Simulation summary

tetragonal RhPt2Zn (P4/mmm, No. 123) was studied in DFT-LDA, where its volume equals 13.8 Å3/atom.
CrS2 (Pa-3) was studied in r2SCAN+rVV10, where its volume equals 15.8 Å3/atom.
tetragonal MgAt2 (P42/nmc, No. 137) was studied in optB86b-vdW, where its volume equals 43.2 Å3/atom.
tetragonal BaCdPt2Al (I-4m2, No. 119) was studied in r2SCAN meta-GGA, where its volume equals 22.5 Å3/atom.
rhombohedral SrNiBr6 (R-3m, No. 166) was studied in HSE06 hybrid DFT (remark: doubtful: it relaxed to a cell whose proportions differ from the given one's by over 8%), where its volume equals 34.7 Å3/atom.
tetragonal SnC (P42/mnm, No. 136) was studied in r2SCAN meta-GGA, where its volume equals 16.9 Å3/atom.
Within DFT-LDA, trigonal Sr3S2Se (P-3m1, No. 164) is found to have a volume of 26.9 Å3/atom.
orthorhombic HfNb5Pd2 (Immm, No. 71) (+2% (100) biaxial strain) was studied in HSE06 hybrid DFT, where its volume equals 17.6 Å3/atom.
Sc2InAlN4 (Cmmm) was studied in DFT (PBEsol), where its volume equals 10.8 Å3/atom.
Within DFT (PBEsol), orthorhombic LuNbGe4 (Amm2, No. 38) (remark: doubtful: it relaxed to a cell whose proportions differ from the given one's by over 8%) is found to have a volume of 17.6 Å3/atom.
Within DFT-LDA, cubic antiperovskite Mg3NAs (pressurized to 10 GPa) is found to have a volume of 13.2 Å3/atom.
Within DFT (PBEsol), LaCoNiAs2 (I-4m2) (-1% uniaxial strain along [001]) is found to have a volume of 16.6 Å3/atom.
cubic TiFeCoSi (F-43m, No. 216) (+0.75% (001) biaxial strain) was studied in LAK, where its volume equals 11.9 Å3/atom.
trigonal Fe2Co3Ge (P-3m1, No. 164) was studied in r2SCAN+rVV10, where its volume equals 11.5 Å3/atom.
Within TM, cubic Au3NbTe4 (P-43m, No. 215) (-3% (110) biaxial strain) is found to have a volume of 28.3 Å3/atom.
InGa2Sb3 (I-4m2) was studied in revTPSS, where its volume equals 30.8 Å3/atom.